Calculated properties

Calculations on interstitial N in wurtzite AlN (space group P63mc) (charge 0, spin 1/2, about Cs symmetry, nucleus: Al with 4 N at 1.84 to 1.88 Å, 2.56 Å from the atom with the most spin, mean of 2 alike) with HSE06 hybrid DFT yield a quadrupole coupling eQVzz/h of ²⁷Al of 8.31 MHz, a field-gradient asymmetry η of 0.14, a net spin on the atom (in its Voronoi cell) of 0.022 electrons, a net s spin on the atom (in its PAW sphere) of 0.007 electrons, a net p spin on the atom (in its PAW sphere) of 0.014 electrons and a net d spin on the atom (in its PAW sphere) of 0.008 electrons.
With HSE06 hybrid DFT, we obtain for F on O's site in alpha-Al2O3 (space group R-3c) (charge 0, spin 1/2, about C2 symmetry, nucleus: Al with 6 O at 1.86 to 1.99 Å, 3.51 Å from the atom with the most spin, mean of 2 alike) (remark: this charge is never the stable one) a quadrupole coupling eQVzz/h of ²⁷Al of 2.07 MHz, a field-gradient asymmetry η of 0.33, a net spin on the atom (in its Voronoi cell) of 0.004 electrons, a net s spin on the atom (in its PAW sphere) of 0.002 electrons and a net p spin on the atom (in its PAW sphere) of 0.001 electrons.